DFT results

At the GGA-PBEsol level, HfNb2O8W (#47) shows a calculated E_gap of 0.00 eV.
According to GGA-PBEsol, the (11-20) facet of AlO3Sc (#161) (10.1 Å film) has an average nearest-neighbor distance ⟨d_NN⟩ of 1.898 Å, a film thickness (nucleus to nucleus) of 9.209 Å and a minimum nearest-neighbour distance of 1.809 Å.
At the SevenNet-0+D3(BJ) (machine-learned potential) level, the V_Li^{×} defect (6-fold site) in alpha-Li3N (32-atom cell, N-rich) shows an E_f of 0.51 eV.
At the DFT-LDA level, the (001) facet of C49-Si2Ti (7.2 Å film) shows a vacuum work function of 4.62 eV. In experiments on Si2Ti (Fddd), the work function is 4 eV (approximate mid-value of reported values).
According to HSE06 hybrid DFT, a 2D sheet of MoS6Se2W3 (#8) (1 layer) has a calculated E_gap of 2.25 eV.
At the PET-OMat-S (machine-learned potential) level, a sheet of HfZrSnSeS5 shows an E_mix (reference: HfZrSnSe6 and HfZrSnS6 sheets of the same type) of 10.47 meV atom⁻¹.
According to HSE06@PBE, GeN2OSi (#4) has a calculated E_gap of 5.61 eV.
According to GGA-PBEsol, the (11-20) facet of BiLiO3 (#167) (10.8 Å film) has a calculated E_gap of 0.16 eV. Experimentally, bulk BiLiO3 (Pccn) has an optical gap of 1.7 eV (diffuse reflectance).
At the DFT-LDA level, BiSSbTe2 (#160) shows a lowest optical-branch frequency at the BZ center (negative for an imaginary mode) of 49.58 cm⁻¹.
According to DFT-LDA, a 2D sheet of BiSbSeTe2 (#160) (1 layer) (remark: doubtful: it includes the strain energy of another functional's geometry) has a formation energy per atom of -0.16 eV atom⁻¹.
According to GGA-PBE, the V_Ge^{×} defect (site 5 of 6) in Ge6Si (#12) (56-atom cell, Ge-rich) (remark: doubtful) has an E_f of 2.08 eV.
According to DFT-LDA, the (11-20) facet of C2CrMo3N2 (#164) (7.1 Å film) (remark: doubtful) has a vacuum work function of 4.54 eV.
At the GGA-PBE level, CdMg2O6Zn3 (#8) shows an average nearest-neighbor distance around Zn (CN = 4) of 2.021 Å and an average nearest-neighbor distance around Cd (CN = 4) of 2.191 Å.
According to MEAM (force field), CoFe2Ni (#123) has a volume per atom of 11.6 Å³ per atom.
At the GGA-PBE level, the (010) facet of Al2CoCu (#26) (15.3 Å film) shows an average nearest-neighbor distance ⟨d_NN⟩ of 2.456 Å, a film thickness (nucleus to nucleus) of 14.30 Å and a minimum nearest-neighbour distance of 2.411 Å.
According to PBE0, HgS3Se2Zn4 (#8) has a calculated widest gap in the density of states around E_F of 1.952 eV and a calculated energy separation between the highest filled and lowest empty states of 1.952 eV.